DFT results

According to r2SCAN+rVV10, a nonpolar o-phase (Pbcn) ZrO2 (110) film with 6 layers of metal ions and vacuum on both sides (indices based on a 5.0 × 5.6 × 5.2 Å unit cell, bare surfaces, symmetry preserved) (remark: not checked against measurements; the Pbcn crystal isn't quite a minimum; keeps its phase only while its symmetry is held) has a bond length averaged over cation layer 1 as counted from each of the two surfaces of 2.071 angstrom, a bond length averaged over cation layer 2 as counted from each of the two surfaces of 2.095 angstrom and a bond length averaged over cation layer 3 as counted from each of the two surfaces of 2.096 angstrom. According to r²SCAN, Fe on Ga's site next to Mg on Ga's site in wurtzite GaN [P63mc] (charge -1, Cs symmetry) has a mean Mg–N distance (defect Mg to 4 N neighbours) of 2.034 angstrom and a total magnetic moment (spin contribution) of 5 μ_B. At the r2SCAN on HSE06 geometries level, Mg_{Hf}-N_{O} in hafnium zirconate [Pc] (polar orthorhombic phase, Hf and Zr in alternate (001) planes, charge +2, spin 1/2, on the O site with 2 Hf and 1 Zr at a mean 2.11 Å, about C1 symmetry, nucleus: Mg with 6 O at 1.93 to 2.33 Å and 1 N at 2.30 Å, part of the defect, 2.3 Å from the atom with the most spin) shows a ²⁵Mg quadrupolar coupling constant C_Q of 12.5 MHz and a N↑ − N↓ in the atom's Voronoi cell of 0.004 electrons. At the RPBE//r2SCAN+rVV10 level, the reaction Ge2H5* → GeH2* + GeH3* (decomposition of an adsorbed fragment; the group's GeH3 moves to a surface Si atom that is three or more bonds from its site, and its Ge atom bonds to a surface Ge atom that is two bonds from its site) at the two atoms of one dimer (Si-Ge2H5 and Si-H) on Si0.5Ge0.5(001)-(2×1) at the Si in-plane lattice parameter (ε = −2.0%), otherwise clean (2.36 nm² simulation cell) (remark: not checked against measurements; a bare dimer is flat rather than buckled in some state; one random arrangement of the alloy; the surface rearranged as it relaxed) shows a ΔE_rxn, product at the best site found of -0.53 eV. According to vdW-DF2, the MgCp2 + clean Ti(0001) adsorption system (not dissociated, surface concentration 0.84E14 cm-2) (remark: the same calculation in r2SCAN+rVV10 missed its lab check; at best metastable, as a reacted form is lower in r2SCAN+rVV10) has an adsorption energy, defined as E(adsorbate/surface) − E(surface) − E(free adsorbate) of -1.55 eV. At the HSE06 level, Sb on C's site in C [Fd-3m] (charge 0, spin 1/2, about C3v symmetry, nucleus: C with 4 C at 1.53 to 1.55 Å, 4.39 Å from the atom with the most spin, mean of 3 alike) (remark: the cell is far too small for this state) shows a smallest-magnitude principal component of the carbon-13 HFC tensor of 39.1 MHz, an intermediate-magnitude principal value of the ¹³C hyperfine tensor of 39.2 MHz, an A(¹³C) principal value (largest in magnitude) of 40.5 MHz and a core contribution to A_iso(¹³C) of 0.92 MHz. At the r²SCAN level, an In atom (bonded to 5 O; 3.57 Å from the defect) at an O vacancy (charge +2; the missing O was bonded to 4 Zn; nearest metals Zn at 1.9 Å, Zn at 2.2 Å, Zn at 2.4 Å, Zn at 2.7 Å and Zn at 2.9 Å) in amorphous In-Ga-Zn oxide (In:Ga:Zn = 1:1:2) (remark: such values missed their lab check, which had only other elements; a learned potential made the glass) shows a quadrupole coupling constant C_Q of ¹¹⁵In of -179 MHz and a η_Q of 0.65. According to optB88-vdW//rev-vdW-DF2, the reaction Ru(CH3)Cp(CO)2* → Ru(CH2)Cp(CO)2* + H* on Ru(0001) precovered with 10.1 H per nm² (periodic surface cell of 1.59 square nanometres) (remark: the same calculation in rev-vdW-DF2 missed its lab check on clean surfaces' barriers; the search may have missed a lower arrangement of the layer) has an activation barrier relative to the adsorbed reactant of 0.62 eV, a saddle-point energy with respect to the gaseous reactant of -1.72 eV and a ΔE_TS relative to the clean surface (gas-phase reference for both) of 0.52 eV. According to RPBE at r2SCAN's lattice, B on Si's site next to Cl on C's site in 4H-SiC [P63mc] (4H polytype, charge -1, C1 symmetry, atom: the defect's B, with 3 C as neighbours) has an ω_E (stiffest axis, all other atoms clamped) of 748 cm-1. At the rev-vdW-DF2 level, an ordered monolayer of the alcohol C10H5F17O (R-OH → RO* + H*, R = 1H,1H,2H,2H-perfluorodecyl, H* on a surface anion) on clean (001) surface of monoclinic HfO2 (2.53 molecules per square nanometre, with 2 in the computational cell) (remark: this kind of calculation missed its lab check; such changes were mostly too negative; the surface may rebuild to a lower form) shows a surface-dipole contribution to the work function change on coating (vacuum-level step, no band bending) of -0.85 eV. At the r2SCAN+rVV10 level, a 6-atom Fe cluster on Ta(110) (unreacted with the surface) (remark: this method missed its lab check) shows an E_upright/heaped − E_flat of 0.74 eV. According to PBEsol on rescaled r2SCAN geometries, the B_i-C_i defect pair in molybdenum [Im-3m] (supercell of 108 sites, d(B–C) = 1.58 Å, no host neighbors in common, CN(B–Mo) = 4, CN(C–Mo) = 4) (remark: not checked against measurements; the interaction reaches far, so further shells and periodic images may matter) has an E_bind (> 0 attractive, < 0 repulsive) of -0.990 eV.